{"compound": "BiTaTi2", "space_group": "No. 123", "method": "vdW-DF3-opt1", "DOS within ~0.2 eV of EF [states/eV per atom]": 0.790, "mean Fermi speed [10⁵ m/s]": 3.229}
{"compound": "InIrY2 (110) surface", "space_group": "No. 123", "system": "slab thickness = 7.3 Å", "method": "r2SCAN+SOC", "DOS within ~0.2 eV of EF [states/eV per atom]": 0.781}
{"compound": "C2ScSe2Y3", "space_group": "No. 156", "method": "DFT (LDA)", "DOS within ~0.2 eV of EF [states/eV per atom]": 0.078}
{"compound": "Mg3Rh2RuSn3 (10-10) surface", "space_group": "No. 189", "system": "slab thickness = 13.0 Å", "method": "DFT-PBEsol", "DOS within ~0.2 eV of EF [states/eV per atom]": 0.553}